{"formula": "ErNiGe3", "sg": "Cmmm", "xc": "DFT-PBE", "E_form [eV/atom]": -0.55}
{"formula": "InGa₂P₂As", "sg": "Cm, No. 8", "xc": "PET-MAD-S 1.6 (machine-learned potential)", "E_form [eV/atom]": -0.44}
{"formula": "ZnSiPAs", "sg": "I212121", "xc": "PET-OMAD-S (machine-learned potential)", "E_form [eV/atom]": -0.24}
{"formula": "InB₂N₂P", "sg": "P3m1, No. 156", "xc": "DFT-r2SCAN", "E_form [eV/atom]": -0.01}
{"formula": "HgMnTe₂", "sg": "Cm, No. 8", "xc": "DFT-PBEsol", "E_form [eV/atom]": -0.03}
{"formula": "SnCrO₂F₂", "sg": "C2/c, No. 15", "xc": "PBE+U", "E_form [eV/atom]": -2.35}
{"formula": "NaTlGeF₆", "sg": "F4̄3m, No. 216", "xc": "PET-MAD-S 1.6 (machine-learned potential)", "E_form [eV/atom]": -2.70}
{"formula": "ordered MoS₀.₂₅Se₀.₂₅Te₁.₅", "sg": "Pm, No. 6", "xc": "PBE+D3(BJ)", "E_form [eV/atom]": -0.38}
{"formula": "CrReS4", "sg": "P2/m", "xc": "PET-OMat-S (machine-learned potential)", "E_form [eV/atom]": -0.39}
{"formula": "Hf₂VN₃", "sg": "P2₁/m, No. 11", "case": "spins ferromagnetic", "xc": "DFT-PBEsol", "E_form [eV/atom]": -1.68}
{"formula": "ordered Rb₀.₅Li₀.₅NbS₃", "sg": "R32, No. 155", "xc": "MACE-MPA-0 (machine-learned potential)", "E_form [eV/atom]": -0.84}
{"formula": "CoPdNi", "sg": "P3m1, No. 156", "xc": "optB88-vdW", "remark": "doubtful: it includes the strain energy of another functional's geometry", "E_form [eV/atom]": 0.11}